Computed values

Calculations on In4Al2PSb5 (space group P3m1) (-1.5% biaxial strain in the (0001) plane) with PET-OMat-S (machine-learned potential) yield a minimum optical phonon frequency ω_min at the Γ point (imaginary modes negative) of 21.14 1/cm.
With r²SCAN, we obtain for Y3GaSe2 (space group Immm) (-1% biaxial strain in the (001) plane) (remark: without LO-TO splitting) a highest optical phonon frequency at Γ of 208 1/cm.
With LDA, we obtain for CsO (space group Cmce) (+2.25% uniaxial strain along [010]) a calculated bandgap energy of 1.90 eV.
With r²SCAN, we obtain for Lu3RhNi2 (space group P4/mmm) a density of electronic states g(E) within roughly 0.4 eV on either side of the Fermi level of 0.565 states/eV per atom.
Calculations on Mg3Hg2ZnS6 (space group #156) with GGA-PBEsol yield an electron effective mass m* of 0.13 m_0.
With SevenNet-l3i5 (machine-learned potential), we obtain for YZnSi (space group #109) a bulk elastic modulus of 85 GPa.
With PET-OMat-S (machine-learned potential), we obtain for Rb2PbCl6 (space group #164) (using the Cs2PbCl6 cell parameters) (remark: without LO-TO splitting) a highest optical phonon frequency at Γ of 244 1/cm.
With PBEsol+DMFT, we obtain for V6N (space group #162) (using the Ti6N cell parameters) a highest long-lived on-site d-electron moment in the paramagnetic (PM) phase of 0.667 Bohr magnetons, a maximum instantaneous local moment of a d shell of 2.106 Bohr magnetons and a quasiparticle mass enhancement of 1.720.
With HSEsol, we obtain for κ-carbide Co3AlC a mean atomic volume of 9.6 A^3/atom.
Calculations on Zr2Ge (space group #140) with HSE06 yield a mean atomic volume of 19.9 A^3/atom.
With optPBE-vdW, we obtain for Rb2Mg2AsSb (space group #99) a reciprocal of the direction-averaged inverse hole effective mass of 0.547 m_0, a Hill shear modulus of 14.86 GPa, a VRH-averaged elastic modulus E of 36.89 GPa, a second-order elastic constant C11 of 54.83 GPa and a second-order elastic constant C12 of 8.69 GPa.
With PET-OMat-S (machine-learned potential), we obtain for Al5P4As (space group #82) a bulk elastic modulus of 80 GPa.